formula; space group; case; theory; remark; result
Si0.5Ge0.5(100)-(2×1), with one H on each dimer atom; -; "etch step (*Ge)2SiF2 + HF(g) + H2O(g) → (*Ge)SiF3 + *GeH + H2O(g) (HF breaking the Si-Ge back bond, with H2O as the proton's relay; once the site has reacted with 1 HF), reactant-state bonds at one Si centre: r(Si–F) = 1.60/1.60 Å, r(Si–Ge) = 2.37/2.37 Å, cell area = 1.22 nm²"; HSE06-D3(BJ)//r2SCAN+rVV10; "r2SCAN+rVV10 missed its lab check on barriers; a higher saddle may lie on the way; one random arrangement of the alloy; the saddle covers only a later part of the step"; "activation barrier (from the adsorbed state) 1.19 eV; transition-state energy (relative to the separated reactants) 0.44 eV"
Al; Fm-3m; (111) cleavage through a layer of substitutional Ag on Al sites, Ag areal density 3.63 nm⁻², i.e. 1 per 4 in-plane primitive cells, uncharged cell, interlayer spacing 2.30 Å at the cut; PBEsol on rescaled r2SCAN geometries; not checked against measurements; relaxed work of separation (both faces together) 1.84 J/m²
gaseous Si2Br6⁻; -; doublet, anion of: hexabromodisilane; ωB97X-D3(BJ); -; highest Hirshfeld spin population on one Si atom 0.30
Ge replacing Zn, plus added H, near the interface of an amorphous Al2O3 layer on amorphous InGaZn4O7; -; depth in a-InGaZn4O7 = 2.3 Å, relative to interface 1; HISS; "one site in one model; one charge is only metastable; the glass itself may hold the carrier; includes a wider rearrangement of the stack; its depth differs with its charge; the same calculation in HSE06 missed its lab check"; transition level above valence band of amorphous InGaZn4O7 (+3/+2) 3.65 eV
amorphous InGaZnO_x (In/Ga/Zn molar ratio 1/3/2); -; In atom (bonded to 5 O at 2.02 to 2.33 Å), melt-quench model no. 1, without defects; r2SCAN; "such values missed their lab check, which had only other elements; a learned potential made the glass"; "quadrupole coupling C_Q of ¹¹⁵In -322 MHz; field-gradient asymmetry η 0.33"
amorphous InGaZnO_x (In/Ga/Zn molar ratio 3/1/1); -; "O atom (of a hydroxyl; neighbours Ga at 2.03 Å (which has 6 O), In at 2.18 Å (4 O), In at 2.22 Å (6 O); H at 0.971 Å; 0.97 Å from the defect) at interstitial H (charge -1; as a hydroxyl; nearest metals Ga at 2.3 Å, In at 2.5 Å, In at 2.5 Å, In at 2.8 Å and Ga at 2.9 Å)"; r2SCAN ΔSCF; "a learned potential made the glass; it may ionize in a larger cell; metals trap two of the electrons, and in HSE06 such forms are almost never as stable as charge +1; includes a lasting rearrangement of the glass; without the cell's charged background, about 0.2 eV higher per unit of positive charge"; core-level O 1s binding-energy shift (relative to its element's mean in the defect-free film) 1.46 eV
isolated Ru⁰–Pt⁰ atom pair; -; lowest-energy state found, with respect to the isolated atoms; scalar-relativistic LDA; "not checked against measurements; lacks spin-orbit coupling, which matters here"; "interaction energy (1.1 Å apart) 147.6 eV; interaction energy (1.2 Å apart) 88.76 eV; interaction energy (1.3 Å apart) 52.81 eV; interaction energy (1.4 Å apart) 30.49 eV; interaction energy (1.5 Å apart) 16.47 eV; interaction energy (1.6 Å apart) 7.743 eV"
InP (001) (clean, 2x4 mixed-dimer reconstruction); -; neutral Bi atom on P's site, lateral cell area of 2.77 nm²; ωB97M-V//r2SCAN+rVV10; r2SCAN+rVV10 missed its lab check; "segregation energy from the seventh atomic layer to the top atomic layer (negative if favourable) -1.22 eV; segregation energy from the seventh atomic layer to the third atomic layer (negative if favourable) -0.60 eV; segregation energy from the seventh atomic layer to the fifth atomic layer (negative if favourable) -0.17 eV"
aqueous cleavage of the Si-O bond of Si(CH3)(OCH3)(CH2OC(O)(C(CH3)(=CH2)))-OCH3 by acid hydrolysis with H3O⁺; -; 3 additional explicit H₂O, etchant at 1 mol L⁻¹, associative reaction path; LC-ωPBE-D3(BJ)/SMD//B3LYP-D4; "this method missed its lab check; the change with temperature is unreliable; probably too high, as the hydronium must stay beside the bond"; "log10 of the Eyring rate per bond in s⁻¹ (80 °C, 1 mol/L of etchant) 0.9; log10 of the Eyring rate per bond in s⁻¹ (160 °C, 1 mol/L of etchant) 1.2"
one Pt atom on suspended single-layer 1T-HfSe2 with a closest-spaced pair of V_Se, one per face; -; -; HSE06+rVV10 on r2SCAN+rVV10 geometries; "not checked against measurements; may not be converged; the empty opening is metastable; leaving the opening costs more"; barrier to pass through the sheet from where it lands 0.96 eV
gas-phase dissociative ionization e⁻ + Zr(OMe)4(OH2) → Zr(OMe)4⁺ + H2O + 2 e⁻; -; -; PBE0-D3(BJ)//ωB97X-D3(BJ); not checked against measurements; thermochemical threshold energy at 0 K 9.17 eV
OH-terminated α-cristobalite SiO2(101) (4.9 single silanols/nm²); -; etch step (*O)3SiF + H2O(g) → (*O)2SiF(OH) + *OH (H2O breaking the Si-O back bond), A = 1.63 nm² per surface cell; transition-state theory on HSE06-D3(BJ)//r2SCAN+rVV10; "r2SCAN+rVV10 missed its lab check on barriers; a higher saddle may lie on the way"; "log10 of the rate of crossing the barrier in s⁻¹ (from the gas at 1 Torr, per free site, 25 °C) -16.6; log10 of the rate of crossing the barrier in s⁻¹ (from the gas at 1 Torr, per free site, 250 °C) -8.6; log10 of the rate of crossing the barrier in s⁻¹ (from the gas at 1 Torr, per free site, 600 °C) -4.2; log10 of the rate constant of crossing the barrier in s⁻¹ (from the adsorbed state, 25 °C) -16.1; log10 of the rate constant of crossing the barrier in s⁻¹ (from the adsorbed state, 250 °C) -3.9; log10 of the rate constant of crossing the barrier in s⁻¹ (from the adsorbed state, 600 °C) 2.5"
pristine MgO(100); -; "surface Mg atom (bonded to 5 O, and to O of the adsorbate; 0.1 Å above the adsorbate-free surface's top heavy atom; one of 2 alike) beside reacted acetic acid (split into C2H3O2 (on Mg) and H (on O)), 0.71 nm⁻² coverage"; r2SCAN ΔSCF on r2SCAN+rVV10 geometries; "its calibration, in a metal, may not carry over; other products may be lower"; core-level Mg 2p3/2 binding energy (from the vacuum level of the adsorbate-free surface, calibrated to one measured line) 53.78 eV
a free-standing (110) film of 6 cation layers cut from tetragonal (P42/nmc) ZrO2; -; indexed on a 3.6 × 3.6 × 5.2 Å cell, with 2 HCl taken up on each face per 26 Å² cell; one-shot HSE06 on r2SCAN+rVV10 orbitals and geometries; "not checked against measurements; it may have no barrier to the lower form; only metastable"; "surface energy (mean of both faces, relative to the crystal and free HCl at 0 K) 0.10 J/m²; energy relative to the bulk monoclinic (P21/c) phase and free HCl at 0 K 123.6 meV per cation; energy change from the bare film (per HCl taken up, negative if favorable) -1.393 eV"
InGaZnO4 (amorphous); -; "O atom (neighbours Ga at 1.97 Å (which has 5 O), Zn at 2.11 Å (5 O), In at 2.16 Å (5 O), In at 2.33 Å (4 O); 3.54 Å from the defect) at an O vacancy (charge 0; the missing O was bonded to 2 In, 1 Ga and 1 Zn; nearest metals In at 1.9 Å, Zn at 2.0 Å, Ga at 2.0 Å, In at 2.1 Å and Zn at 3.3 Å), spectrum broadened by 1 eV, photon energies calibrated using the experimental ZnO peak"; r2SCAN with half a core hole; "not checked against measurements; a learned potential made the glass"; "peak cross-section of the O K-edge absorption (1st of 3 peaks) 1.30 Mb; peak cross-section of the O K-edge absorption (2nd of 3 peaks) 0.57 Mb; peak cross-section of the O K-edge absorption (3rd of 3 peaks) 0.51 Mb"
W/1H-MoSe2 free-standing monolayer with one Se2 double vacancy, both Se atoms of a column removed (one W atom); -; saddle-point geometry for through-sheet diffusion; r2SCAN+rVV10; -; "distance from the sheet's mid-plane 0.00 Å; Bader charge of W 0.17 e; Hirshfeld moment of W 0.00 μB; net spin moment 0 μB; shortest W-Mo distance 2.25 Å; deformation energy of the sheet 3.34 eV"
Ni(TMEDA)Cl2 + Si2H6 → NiH(TMEDA)Cl + SiH3SiH2Cl (ligand exchange, gas phase); -; tmeda: tetramethylethylenediamine; ωB97M-V//ωB97X-D3(BJ); "not checked against measurements; a ground state's spin is unsure"; "reaction enthalpy at 298 K 82.7 kJ/mol; Gibbs energy of reaction at 100 °C and 1 bar 73.5 kJ/mol; Gibbs energy of reaction at 200 °C and 1 bar 71.0 kJ/mol; Gibbs energy of reaction at 300 °C and 1 bar 68.6 kJ/mol; Gibbs energy of reaction at 400 °C and 1 bar 66.2 kJ/mol"
clean (001) surface of C54-type TiSi2; -; Mo(C6H6)2 adsorbed, in-plane cell area 1.57 nm², pressure of the gas 10 Pa; transition-state theory on r2SCAN+rVV10; "not checked against measurements; a lower, reacted state exists; a structure isn't fully relaxed; the slab has a lower form"; log10 of the equilibrium fractional coverage by the intact molecule, ignoring reactions (250 °C) -3.9
isolated Ne⁰–Cs⁰ atom pair; -; lowest-energy state found, with respect to the isolated atoms; scalar-relativistic LDA; not checked against measurements; "interaction energy (0.2 Å apart) 9706.6 eV; interaction energy (0.25 Å apart) 5977.6 eV; interaction energy (0.3 Å apart) 3967.8 eV; interaction energy (0.4 Å apart) 1964.9 eV; interaction energy (0.45 Å apart) 1420.0 eV; interaction energy (0.5 Å apart) 1050.3 eV"
BN; F-43m; interstitial F, charge +1, no free-carrier scattering, 1e20 defects/cm³; PBEsol (partly with r2SCAN force constants) + T-matrix and Boltzmann transport; "the same calculation in r2SCAN missed its lab check on dopants that give free carriers; the defect's scattering is probably a little low; from a small supercell, whose images affect the defect strongly"; "mean phonon-defect scattering rate (3 THz) 0.20 ns⁻¹; mean phonon-defect scattering rate (4 THz) 27 ns⁻¹; mean phonon-defect scattering rate (6 THz) 3.3 ns⁻¹; mean phonon-defect scattering rate (8 THz) 13 ns⁻¹; mean phonon-defect scattering rate (12 THz) 75 ns⁻¹; mean phonon-defect scattering rate (16 THz) 85 ns⁻¹"
Ga substituting for one Al atom in the top layer of Al/Ru-terminated RuAl(110); -; -; RPBE on rescaled rev-vdW-DF2 geometries; the same calculation in rev-vdW-DF2 missed its lab check on pure metals; "substitution energy (Ga taken from gaseous GaH3 minus 3/2 H2, Al returned to solid Al) -0.89 eV; segregation energy (from the like site 4.2 Å deep, negative if this site is favored) -0.48 eV"
dissociation of an isolated GaH2Br molecule into GaHBr and H⁻ upon capture of a free electron; -; -; PBE0-D3(BJ)//ωB97X-D3(BJ); not checked against measurements; thermochemical threshold energy at 0 K 2.56 eV
amorphous Ga-Zn mixed oxide with a molar Ga-to-Zn ratio of 1:1; -; "Zn atom (neighbours O at 1.88, 1.96 and 2.08 Å; nearest metal Ga at 2.58 Å; 2.09 Å from the defect) at an O vacancy (charge +1; the missing O was bonded to 2 Ga and 1 Zn; nearest metals Ga at 1.5 Å, Ga at 2.0 Å, Zn at 2.1 Å, Ga at 3.3 Å and Ga at 3.4 Å)"; LAK on r2SCAN geometries; "not checked against measurements; a learned potential made the glass; the isotropic part lacks core polarization; this form is never the stable one in HSE06"; "isotropic ⁶⁷Zn hyperfine coupling 207 MHz; principal ⁶⁷Zn hyperfine value (smallest in size) 192 MHz; principal ⁶⁷Zn hyperfine value (middle in size) 196 MHz; principal ⁶⁷Zn hyperfine value (largest in size) 233 MHz"
Nb; Im-3m; interstitial Cl; PBEsol; not checked against measurements; formation energy relative to that of Cl's most stable site 0.00 eV
gas-phase dissociative electron attachment e⁻ + MnCp(OH) → MnCp + OH⁻; -; -; r2SCAN-D4//ωB97X-D3(BJ); not checked against measurements; thermochemical threshold energy at 0 K 2.41 eV
bare Mo(110); -; "H2 adsorbed on a full inhibitor layer of chlorotrimethylsilane (bound by SiMe3Cl → SiC3H9* + Cl*; 2.0 per nm²), 1.54 nm² cell, gas at 10 Pa"; transition-state theory on r2SCAN+rVV10; this method missed its lab check on layers' densities and losses; log10 of the equilibrium fractional coverage by the intact molecule, ignoring reactions (250 °C) -8.0
oxygen vacancy in amorphous In–Zn–O (In:Zn = 1:1); -; 162-atom supercell, sample 2; HSE06 (relaxed in HSE06) + transition-state theory with r2SCAN prefactors; "a learned potential made the glass; not checked against measurements"; "activation energy of the defect's diffusivity (charge +2, 100 to 400 °C) 1.28 eV; log10 of the diffusivity's Arrhenius prefactor in cm²/s (charge +2, 100 to 400 °C) -2.3"
CH3F adsorbed on amorphous HfO2 with 6.7 OH per nm²; -; coverage 0.84 per nm², intact; ωB97M-V//r2SCAN+rVV10; "not checked against measurements; one small patch, and a learned potential made the glass"; adsorption energy (negative if bound) -0.65 eV
neutral loss of C2H4 on electron ionization of gaseous YCl3(C2H4) (products: YCl3⁺ + C2H4 + 2 e⁻); -; -; PBE0-D3(BJ)//ωB97X-D3(BJ); not checked against measurements; thermochemical threshold energy at 0 K 11.20 eV
SiHF3* dissociation to SiF3* + H* over the hexagonal MoSi2(10-11) surface with Si termination; -; -; optB88-vdW//rev-vdW-DF2; not checked against measurements; reaction energy (each species adsorbed separately) -0.63 eV
aqueous equilibrium [MoO3(H2SiO4)]²⁻ + H4SiO4 + H2O ⇌ [MoO3(H3SiO4)2(H2O)]²⁻; -; ligand, in any protonation state: silicate; ωB97M-V/SMD//B3LYP-D4 with no outer waters; not checked against measurements, and ωB97M-V/SMD's mean absolute error on binding constants is 8.1 log units; "log10 of the equilibrium constant at 25 °C -2.4; standard Gibbs energy of reaction at 25 °C 13.5 kJ/mol"
SrCd2Ge2; I4/mmm; r2SCAN-optimized geometry; r2SCAN + Boltzmann transport with a constant mean free path; not checked against measurements; "transverse orbital magnetoresistance Δρ/ρ (averaged over three axes, with field times mean free path at 100 T nm) 2.8 %; transverse orbital magnetoresistance Δρ/ρ (averaged over three axes, with field times mean free path at 1000 T nm) 69 %; longitudinal orbital magnetoresistance Δρ/ρ (averaged over three axes, with field times mean free path at 100 T nm) 1.5 %; longitudinal orbital magnetoresistance Δρ/ρ (averaged over three axes, with field times mean free path at 1000 T nm) 16 %"